Calculated properties

Zn2SnO4 (P4122) with Zr on 3.12% of the Zn sites (7.7×10²⁰ cm⁻³) (periodic array of neutral dopants, site beside 6 O, at the undoped r2SCAN lattice, site symmetry 2, no spin-orbit coupling) was studied in TASK on r²SCAN geometries (remark: not checked against measurements; another form is close in energy, and other methods may prefer it), where its number of free electrons per dopant atom equals 2.